Calculated properties

Formula & Space group & Functional & Remark & Result \\
\hline
CuGdSb$_{2}$ & P4/nmm, No. 129 & r²SCAN & the magnetic order is undecided & largest atomic moment 7.07 μB; magnetisation 0.00 T; size of the spin polarisation at Fermi level 0.00 %; lead of parallel spins over the best other order -4 meV per magnetic atom \\
Al$_{8}$Fe$_{4}$Zr & I4/mmm, No. 139 & r²SCAN & - & largest atomic moment 1.89 μB; magnetisation 0.40 T; size of the spin polarisation at Fermi level 8 %; lead of parallel spins over the best other order 14 meV per magnetic atom \\
ZnPm$_{6}$S$_{4}$ & Cmcm, No. 63 & r2SCAN+rVV10 & 4f moments left out; the magnetic order is undecided & largest atomic moment 0.07 μB; magnetisation 0.03 T; size of the spin polarisation at Fermi level 6 % \\
rubidium hexachlorotechnetate (Rb$_{2}$TcCl$_{6}$) & Fm$\bar{3}$m, No. 225 & r2SCAN+rVV10 & - & largest atomic moment 2.06 μB; magnetisation 0.00 T; lead of parallel spins over the best other order -10 meV per magnetic atom \\